AgAuCu2Sn2 (P4/mmm), 2 + 2 superlattice
functional: PBEsol
formation energy: -0.06 eV/atom